Calculated properties

ScSn3 (Cmcm), (001) surface, ending in ScSn3 over ScSn3
functional: r2SCAN
specific surface energy: 0.77 J m⁻²

(100)-oriented Ba8AgBi5 surface (I-4, No. 82), top layer half a layer of AgBi, then 2 Ba
functional: r2SCAN+rVV10
specific surface energy: 0.61 J m⁻²

(10-11)-oriented YCo3 surface (R-3m, No. 166), top layer half a layer of Y, then Co
functional: r2SCAN
specific surface energy: 1.60 J m⁻²

(001)-oriented monoclinic nickel diphosphide surface, top layer P, then Ni
functional: r2SCAN
specific surface energy: 1.89 J m⁻²

(010)-oriented IrPdB surface (Fdd2, No. 43), top layer B, then IrPd
functional: r2SCAN
specific surface energy: 2.00 J m⁻²

(010)-oriented Ce3CI5 surface (P-1, No. 2), top layer I, then I and CeI
functional: r2SCAN
specific surface energy: 0.08 J m⁻²

Sc3AsSe2 (Immm), (010) surface, ending in Sc3AsSe2 over Sc3AsSe2
functional: r2SCAN
specific surface energy: 0.60 J m⁻²

(103)-oriented SrSn2Se3 surface (Immm, No. 71), top layer SrSn2Se3, then SrSn2Se3
functional: r2SCAN+rVV10
specific surface energy: 0.35 J m⁻²

(111)-oriented NbO-type tungsten mononitride surface, top layer half a layer of N, then W
functional: r2SCAN
specific surface energy: 2.76 J m⁻²

(001)-oriented Pr5GeSi2 surface (I4/mcm, No. 140), top layer half a layer of Ge, then 2 Pr
functional: r2SCAN
specific surface energy: 0.87 J m⁻²

(001)-oriented stannite copper manganese tin sulfide surface (I-42m, No. 121), top layer half a layer of Cu, then 2 S
functional: r2SCAN
specific surface energy: 0.37 J m⁻²

(11-3)-oriented double perovskite La2ZnIrO6 surface, top layer O, then 3 O
functional: r2SCAN
specific surface energy: 1.30 J m⁻²

(102)-oriented Ba5Hf4S13 surface (I4/mmm, No. 139), top layer BaS, then HfS2
functional: r2SCAN+rVV10
specific surface energy: 0.81 J m⁻²

YCoGa (Pnma), (101) surface, ending in Y over YGa
functional: r2SCAN
specific surface energy: 1.15 J m⁻²

Ba2NdMoO6 (P-1), (010) surface, ending in half a plane of Nd over BaO2
functional: r2SCAN+U
remark: The ionisation energy lies outside the usual range, so it may be wrong
specific surface energy: 1.21 J m⁻²

KNd2CuS4 (Cmcm), (130) surface, ending in half a plane of Cu over K
functional: r2SCAN
specific surface energy: 0.47 J m⁻²

(11-2)-oriented La6P3SeS2 surface (C2/m, No. 12), top layer La6P3SeS2, then La6P3SeS2
functional: r2SCAN+rVV10
specific surface energy: 0.81 J m⁻²

(10-2)-oriented SrInTaO5 surface (C2/c, No. 15), top layer O, then O and SrInTaO
functional: r2SCAN
specific surface energy: 1.01 J m⁻²

(100)-oriented MgCd3Te4 surface (P-43m, No. 215), top layer half a layer of Cd, then 2 Te
functional: r2SCAN+rVV10
specific surface energy: 0.46 J m⁻²

Zn4BeS5 (I-4m2), (1110) surface, ending in Zn4BeS5 over Zn4BeS5
functional: r2SCAN
specific surface energy: 0.54 J m⁻²

(20-21)-oriented La2CoSi3 surface (P6/mmm, No. 191), top layer CoSi3, then 4 La
functional: r2SCAN
specific surface energy: 1.15 J m⁻²

(11-20)-oriented La2FeAlO6 surface (R-3, No. 148), top layer O, then O and O
functional: r2SCAN+U
specific surface energy: 1.31 J m⁻²

(110)-oriented chalcopyrite magnesium silicon arsenide surface, top layer As, then MgSi
functional: r2SCAN
specific surface energy: 0.74 J m⁻²

(001)-oriented FeSbTe surface (P2_1/c, No. 14), top layer SbTe, then 2 Fe
functional: r2SCAN
specific surface energy: 0.52 J m⁻²